MACE-MPA-0 (machine-learned potential) predicts that monoclinic Zr2As2O (C2/m, No. 12) has a lowest optical phonon at the zone centre (negative if imaginary) of 69.92 cm⁻¹.